First-principles data

HSE06 hybrid DFT run on tetragonal Sc2MgSe4 [P-42m] finished: elastic constant C44 = 15.10 GPa, Poisson's ratio (Hill average) = 0.331, longitudinal speed of sound in a polycrystal = 3.486 km/s, transverse speed of sound in a polycrystal = 1.754 km/s, elastic Debye temperature = 189.6 K
TASK run on (110) tetragonal SnInAu2Ba surface [P4/nmm], 9.8 Å film finished: density of states within about 0.2 eV of the Fermi level = 0.347 states/eV per atom